Computed values

ZnIn5 [I4/mcm]
functional: r²SCAN
density: 7.13 g/cm³
cohesive energy: 2.22 eV/atom
states at Fermi level: 0.40 per eV per atom

ZrNbSi [I4/mmm]
functional: r²SCAN
density: 6.48 g/cm³
energy above competing phases: 6 meV/atom
cohesive energy: 6.39 eV/atom
states at Fermi level: 0.45 per eV per atom